DFT results

polar orthorhombic (Pca21) Hf0.5Zr0.5O2 with Al on 12.5% of the cation sites and Ta on 12.5% of the cation sites, stress-free, one quasi-random Hf12Zr12Al4Ta4O64 cell, uniform polarization reversal with oxygen crossing the cation planes, through Pbcm by r2SCAN+rVV10 (remark: this method missed its lab check; real films switch at far lower fields) => intrinsic coercive field for forward switching, from the steepest slope of the energy path 17.4 MV/cm, intrinsic coercive field from the maximum slope of the switching path, backward 18.2 MV/cm
Sn-alloyed polar Pca2₁ HfO2 with Sn on 12.5% of cation sites, fully relaxed, one Hf28Sn4O64 SQS, uniform switching through the tetragonal P4_2/nmc structure by PBEsol (remark: the same calculation in r2SCAN+rVV10 missed its lab check; the tetragonal structure is no minimum here, so the path may pass by others; real films switch at far lower fields) => intrinsic coercive field for forward switching, from the steepest slope of the energy path 14.8 MV/cm, intrinsic coercive field from the maximum slope of the switching path, backward 14.8 MV/cm
wurtzite GaN alloyed with Sr and Ti at 8.33% and 8.33% of the cation sites, respectively, cell relaxed to zero stress, single Ga40Sr4Ti4N48 SQS, all units switched together via the layered hexagonal phase by r2SCAN+rVV10 (remark: this method missed its lab check; real films switch at far lower fields) => intrinsic coercive field for forward switching, from the steepest slope of the energy path 37.0 MV/cm, intrinsic coercive field from the maximum slope of the switching path, backward 36.7 MV/cm
polar orthorhombic (Pca21) HfO2 with Sr on 3.12% of the cation sites and compensating vacancies on 1.56% of the O sites, (111) film at -2% biaxial strain, one quasi-random Hf31SrO63 cell, uniform polarization reversal through the tetragonal structure by LDA (remark: the same calculation in r2SCAN+rVV10 missed its lab check; the tetragonal structure is distorted; real films switch at far lower fields) => intrinsic coercive field for forward switching, from the steepest slope of the energy path 16.9 MV/cm, intrinsic coercive field from the maximum slope of the switching path, backward 8.8 MV/cm
polar orthorhombic (Pca21) HfO2 with Lu on 6.25% of the cation sites and compensating vacancies on 1.56% of the O sites, 0 GPa, one Hf30Lu2O63 quasirandom supercell, spatially uniform +P to −P switching, cross-plane oxygen motion through Pbcm by r²SCAN (remark: the same calculation in r2SCAN+rVV10 missed its lab check; real films switch at far lower fields) => intrinsic coercive field for forward switching, from the steepest slope of the energy path 19.6 MV/cm, intrinsic coercive field from the maximum slope of the switching path, backward 19.2 MV/cm
wurtzite AlN alloyed with Ca and Ge at 12.5% and 12.5% of the cation sites, respectively, cell relaxed to zero stress, single Al36Ca6Ge6N48 SQS, all units switched together via the layered hexagonal phase by r2SCAN+rVV10 (remark: this method missed its lab check; real films switch at far lower fields) => intrinsic coercive field for forward switching, from the steepest slope of the energy path 34.4 MV/cm, intrinsic coercive field from the maximum slope of the switching path, backward 32.7 MV/cm
Ti-alloyed polar Pca2₁ Hf0.5Zr0.5O2 with Ti on 3.12% of cation sites, fully relaxed, one Zr16Hf15TiO64 SQS, uniform switching through the tetragonal P4_2/nmc structure by PBEsol (remark: the same calculation in r2SCAN+rVV10 missed its lab check; real films switch at far lower fields) => intrinsic coercive field for forward switching, from the steepest slope of the energy path 13.4 MV/cm, intrinsic coercive field from the maximum slope of the switching path, backward 13.0 MV/cm
w-AlN:La with La at 8.33% of cation sites, (0001) thin film, in-plane biaxial strain +1%, one Al44La4N48 quasirandom supercell, homogeneous ferroelectric switching along the path through the planar h-BN-like configuration by PBEsol (remark: the same calculation in r2SCAN+rVV10 missed its lab check; real films switch at far lower fields) => intrinsic coercive field for forward switching, from the steepest slope of the energy path 29.2 MV/cm, intrinsic coercive field from the maximum slope of the switching path, backward 28.8 MV/cm
polar orthorhombic (Pca21) ZrO2 with Mg on 3.12% of the cation sites and compensating vacancies on 1.56% of the O sites, film orientation (111), biaxial strain +2%, one Zr31MgO63 SQS, switching path: uniform, via Pbcm, oxygen through the cation planes by r²SCAN (remark: the same calculation in r2SCAN+rVV10 missed its lab check; real films switch at far lower fields) => intrinsic coercive field for forward switching, from the steepest slope of the energy path 15.5 MV/cm, intrinsic coercive field from the maximum slope of the switching path, backward 14.6 MV/cm
polar orthorhombic (Pca21) Hf0.5Zr0.5O2 with Gd on 3.12% of the cation sites and Ta on 3.12% of the cation sites, stress-free, one quasi-random Hf15Zr15GdTaO64 cell, uniform polarization reversal with oxygen crossing the cation planes, through Pbcm by PBEsol (remark: the same calculation in r2SCAN+rVV10 missed its lab check; real films switch at far lower fields) => intrinsic coercive field for forward switching, from the steepest slope of the energy path 16.7 MV/cm, intrinsic coercive field from the maximum slope of the switching path, backward 17.1 MV/cm
Ce-alloyed polar Pca2₁ Hf0.25Zr0.75O2 with Ce on 3.12% of cation sites, fully relaxed, one Zr24Hf7CeO64 SQS, uniform switching through the tetragonal P4_2/nmc structure by LDA (remark: the same calculation in r2SCAN+rVV10 missed its lab check; real films switch at far lower fields) => intrinsic coercive field for forward switching, from the steepest slope of the energy path 11.1 MV/cm, intrinsic coercive field from the maximum slope of the switching path, backward 11.3 MV/cm
polar orthorhombic (Pca21) HfO2 with Gd on 6.25% of the cation sites and Nb on 6.25% of the cation sites, stress-free, one quasi-random Hf28Gd2Nb2O64 cell, uniform polarization reversal through the tetragonal structure by LDA (remark: the same calculation in r2SCAN+rVV10 missed its lab check; probably an upper bound; real films switch at far lower fields) => intrinsic coercive field for forward switching, from the steepest slope of the energy path 14.4 MV/cm, intrinsic coercive field from the maximum slope of the switching path, backward 15.6 MV/cm